Computed values

one-shot HSE06 on r2SCAN+rVV10 orbitals and geometries gives a free-standing (001) film of 6 cation layers cut from tetragonal (P42/nmc) Hf0.5Zr0.5O2 (indexed on a 3.6 × 3.6 × 5.2 Å cell, Hf and Zr in alternate planes, with 1 × (O replaced by NH) on each face per 26 Å² cell) (remark: not checked against measurements; it may have no barrier to the lower form; only metastable) a surface energy (mean of both faces, relative to the crystal and free NH3 and H2O at 0 K) of 1.9 J/m² and an energy relative to the bulk monoclinic (P21/c) phase and free NH3 and H2O at 0 K of 638.1 meV per cation.